Crystal; Symmetry; Case; Functional; Remark; Surface energy per unit area [J/m^2]
Ag4TaSb3O12; R3m; (20-25) surface; DFT (r2SCAN); may be polar; 1.20
ScZr2NbFe8; P-4m2; (102) surface; r²SCAN+rVV10; -; 2.72
elemental sulfur (S); R-3; (14-50) surface; r²SCAN+rVV10; -; 0.19
Y4N2Se2S; C2/m; (31-2) surface; DFT (r2SCAN); -; 0.72
Zr2Co2In; P4/mbm; (100) surface; DFT (r2SCAN); -; 1.94
Cu3Co2Se4; P-42m; (101) surface; DFT (r2SCAN); -; 0.42
Zr2Ti6CrMn6Fe9; R-3m; (11-23) surface; DFT (r2SCAN); -; 2.44
Zn2In2S5; R3m; (10-14) surface; r²SCAN+rVV10; -; 0.53
La2BiS; P63/mmc; (10-10) surface; DFT (r2SCAN); -; 0.69
W4Si3; I-43d; (611) surface; DFT (r2SCAN); -; 2.14
CaHgGe; Pnma; (210) surface; r²SCAN+rVV10; -; 0.84
Sr9La6Al6Tc4O35; Immm; (101) surface; DFT (r2SCAN); may be polar; 1.80
GaTi2TaO8; Pc; (211) surface; DFT (r2SCAN); -; 1.16
CaCdO2; P4/mmm; (001) surface; DFT (r2SCAN); -; 0.81
BaV13O18; R-3; (02-21) surface; DFT (r2SCAN); -; 1.56
nitrogen(IV) oxide (NO2); P-1; (011) surface; r²SCAN+rVV10; -; 0.24
Ba2LaF7; Immm; (101) surface; DFT (r2SCAN); -; 0.48
delafossite CuCoO2; -; (01-12) surface, without spin polarization; DFT (r2SCAN); -; 1.30
CoMnN2; I-42d; (111) surface; DFT (r2SCAN); -; 1.53
MnAl3; Pm-3m; (221) surface; DFT (r2SCAN); -; 1.13
FeMoF6; C2/m; (100) surface; r²SCAN+U; -; 0.44
Bi2Fe2O7; Ima2; (001) surface; DFT (r2SCAN); perhaps lowered by a distortion; 0.71
D019 Fe3Ga; P63/mmc; (0001) surface; DFT (r2SCAN); -; 1.87
barium sulphate (BaSO4); I-4; (100) surface; DFT (r2SCAN); -; 0.40